Computed values

V6Au3C4 [P-31m] | DFT-r2SCAN | ΔH_f: -0.49 eV per atom
MgZnBe2Te4 [P2/m] | DFT-r2SCAN | ΔH_f: -0.50 eV per atom
BaIrTe3 [Pnma] | DFT-r2SCAN | ΔH_f: -0.91 eV per atom
Tl4Y7UCl28 [P1] | r²SCAN+rVV10 | ΔH_f: -2.39 eV per atom
Sr2RhSn [Amm2] | DFT-r2SCAN | ΔH_f: -0.52 eV per atom
Ta2Ru8Ga7Ge [Amm2] | DFT-r2SCAN | ΔH_f: -0.48 eV per atom
K7AgCrV8Te7O48 [P3] | DFT-r2SCAN | ΔH_f: -1.81 eV per atom
PtSbPo [P213] | DFT-r2SCAN | ΔH_f: -0.35 eV per atom
NdAgTi2O6 [Pmc21] | DFT-r2SCAN | ΔH_f: -3.00 eV per atom
Ta10As3Se2 [Cmme] | r²SCAN+rVV10 | ΔH_f: -0.48 eV per atom
SiTeS [Cc] | r²SCAN+rVV10 | ΔH_f: -0.37 eV per atom
TaPd4PtAu4 [Cmmm] | DFT-r2SCAN | ΔH_f: -0.32 eV per atom